Simulation summary

When GeSi5 (space group No. 119) is calculated with LDA, the average volume per atom is 19.9 Å³/atom. When AsIn2N (space group No. 160) is calculated with PBEsol, the average volume per atom is 21.2 Å³/atom. We ran PET-OMAD-S (machine-learned potential) on Al8P7As (space group R3m) and found that its Voigt–Reuss–Hill shear modulus is 42.11 GPa, its isotropic Young's modulus in the Voigt–Reuss–Hill (VRH) scheme is 107.7 GPa, its elastic stiffness c11 is 145.3 GPa, its elastic stiffness c12 is 53.28 GPa, its elastic stiffness c13 is 44.15 GPa and its elastic stiffness c33 is 154.5 GPa. When a sheet of GeSnS2Se2 (+2.4% uniaxial strain along a shortest lattice vector) is calculated with PBEsol, the hole effective mass (harmonic mean over directions) is 0.425 m_0, the energy difference ΔE with respect to the unstrained lattice is 4.164 meV atom⁻¹ and the σ_2D (uniaxial, tensile positive) is 1.504 N/m. We ran HSE06@PBE on NaI (space group Fm-3m) (at 1.5 GPa) and found that its computed minimum direct band gap is 4.812 eV. In experiments on NaI (Fm-3m) at ambient pressure, the band gap is 5.8 eV. We ran PBEsol on CdHgS2 (space group No. 115) (-2% uniaxial strain along [110]) and found that its average lateral strain is 0.864 %. We ran r2SCAN on NSr2 (space group No. 166) (+2.4% uniaxial strain along [0001]) (remark: without LO-TO splitting) and found that its ω_max(Γ) is 366 cm⁻¹. When AlInO3 (space group No. 161) is calculated with PBE, the cell length a is 5.199 Å, the c lattice constant is 13.52 Å, the ρ is 5.977 g/cm³, the mean NN distance is 1.951 Å, the minimum first-shell distance around O is 1.906 Å and the distance from oxygen to the furthest atom in its first coordination sphere is 2.301 Å.